Computed values

| Crystal | Symmetry | Case | Method | Remark | Result | experimental value |
|---|---|---|---|---|---|---|
| Zr2PbSi | Pmn21 | - | PET-OMat-S (machine-learned potential) | - | formation energy per atom -0.39 eV per atom | - |
| Mg2O3Zn | No. 164 | +1% biaxial strain in the (0001) plane | PET-OMat-S (machine-learned potential) | without LO-TO splitting | highest-frequency Γ mode without LO–TO splitting 585 1/cm | - |
| Ag2AsBiS6Sn | No. 149 | - | SevenNet-l3i5 (machine-learned potential) | - | volume per atom 22.6 Å^3/atom | - |
| Li2Ga2SiGe3O12 | P1 | - | MACE-MPA-0 (machine-learned potential) | - | volume per atom 11.3 Å^3/atom | - |
| CCu3Se | No. 38 | -0.8% uniaxial strain along [010] | PBE | - | near-Fermi-level density of states (DOS, window half-width ≈ 0.2 eV) 0.496 states/eV per atom; strain energy per atom 0.098 meV atom⁻¹; uniaxial tensile stress (negative in compression) -0.345 GPa | - |
| GeSi2N4 | P21/m | +1.6% uniaxial strain along [001] | PET-OMAD-S (machine-learned potential) | - | strain energy per atom 2.423 meV atom⁻¹; uniaxial tensile stress (negative in compression) 4.421 GPa | - |
| Cu2CoNi | P2/m | - | PBEsol | - | near-Fermi-level density of states (DOS, window half-width ≈ 0.2 eV) 1.061 states/eV per atom; Fermi-surface average of vF 2.508 10⁵ m/s; degree of spin polarisation around EF -64.75 %; highest spin moment of any atom 1.668 Bohr magnetons | - |
| TlCl (thallium chloride) | No. 221 | - | PBE | - | calculated energy band gap 2.19 eV | band gap = 3.2 eV (cubic) |
| ordered Sn0.25Ge0.75 | No. 164 | -0.8% biaxial strain in the (0001) plane | PBEsol | - | strain energy per atom 1.400 meV atom⁻¹; avg. in-plane stress (+ = tension) -1.087 GPa | - |
| CoFeNi2 | No. 25 | - | PBE | - | near-Fermi-level density of states (DOS, window half-width ≈ 0.2 eV) 0.933 states/eV per atom; Fermi-surface average of vF 2.760 10⁵ m/s; degree of spin polarisation around EF -65.47 %; highest spin moment of any atom 2.602 Bohr magnetons; unscreened plasma energy averaged over polarisation directions 5.613 eV; orientationally averaged ρλ figure of merit 7.571 10⁻¹⁶ Ω m² | - |
| CrN (chromium nitride) | No. 139 | - | TPSS | doubtful | near-Fermi-level density of states (DOS, window half-width ≈ 0.4 eV) 0.264 states/eV per atom | - |
| GeTiW | No. 12 | - | BLYP | doubtful: it includes the strain energy of another functional's geometry | formation energy per atom -0.05 eV per atom | - |
| MoO3 (molybdenum trioxide) | - | 2D form, +0.5% uniaxial strain in its plane, at right angles to a shortest lattice vector | r²SCAN | - | ionization energy 8.95 eV | - |
| NbO6Pb2Zr | No. 225 | - | MACE-MPA-0 (machine-learned potential) | - | volume per atom 14.3 Å^3/atom | - |
| ordered Mg0.25Cd0.25Zn0.5O | No. 8 | +2% biaxial strain in the (001) plane | HSE06@PBE | - | calculated direct band gap 2.269 eV | - |
| SbF5 (antimony pentafluoride) | No. 194 | - | r2SCAN+D3(BJ) | doubtful | theoretical density 3.825 g/cm³; unit cell dimension a 5.805 angstrom; c lattice constant 6.449 angstrom | - |